Computed values

We ran r²SCAN+rVV10 on a freestanding sheet of InSbSe (space group Pm, No. 6) (2 layers) and found that its hole mass (harmonic mean over directions) is 1.669 m_e. When Zn2Ba4PNAs2 (space group Pm, No. 6) is calculated with DFT (r2SCAN) (remark: doubtful), the hole mass (harmonic mean over directions) is 0.317 m_e. When CuGdO3 (space group Pnma, No. 62) is calculated with DFT (r2SCAN), the hole mass (harmonic mean over directions) is 2.552 m_e, the shear modulus (Hill average) is 61.17 GPa, the Young's modulus (Hill average) is 158.9 GPa, the largest spin moment on one atom is 6.931 μB, the Poisson's ratio (Hill average) is 0.299 and the longitudinal speed of sound in a polycrystal is 5.266 km/s. When Pb4GeTe5 (space group I4, No. 79) is calculated with vdW-DF2 (remark: doubtful), the hole mass (harmonic mean over directions) is 0.168 m_e. We ran MS2 on PbSnSr8O12 (space group R-3, No. 148) (remark: doubtful) and found that its hole mass (harmonic mean over directions) is 2.564 m_e. We ran DFT (LDA) on InAlScYN4 (space group Cm, No. 8) and found that its hole mass (harmonic mean over directions) is 0.464 m_e and its energy of mixing from YSc2InN4 and YAl2InN4 in the C2/m structure is 33.58 meV/atom. We ran DFT (r2SCAN) on Cd2MgSSe2 (space group Immm, No. 71) and found that its hole mass (harmonic mean over directions) is 0.500 m_e. When a freestanding sheet of ordered In0.75Ga0.25Se (space group Pm, No. 6) (2 layers) is calculated with DFT (LDA) (remark: doubtful), the hole mass (harmonic mean over directions) is 2.204 m_e. When ordered Mg0.5Zn0.5Te0.375Se0.625 (space group P1, No. 1) is calculated with mBJ, the hole mass (harmonic mean over directions) is 0.618 m_e. When BaTeI (space group Immm, No. 71) is calculated with PBEsol+D3(BJ), the hole mass (harmonic mean over directions) is 1.307 m_e. We ran DFT (LDA) on GeBi2S4 (space group R-3m) (remark: doubtful) and found that its hole mass (harmonic mean over directions) is 0.403 m_e. When ZrCaO3 (space group R3c, No. 161) is calculated with DFT (PBEsol), the hole mass (harmonic mean over directions) is 2.057 m_e, the shear modulus (Hill average) is 75.43 GPa, the Young's modulus (Hill average) is 194.5 GPa, the elastic constant C11 is 286.5 GPa and the elastic constant C12 is 127.7 GPa. Measurements on ZrCaO3 (Pnma) find a Young's modulus of 180 GPa (ceramic).